First-principles data

Crystal	Case	Functional	Remark	Φ (with adsorbate) [eV]
clean Cu(111)	intact adsorbed AlH3(NMe3), coverage 1.14 per nm²	r2SCAN on r2SCAN+rVV10 geometries	at best metastable, as a reacted form is lower	2.95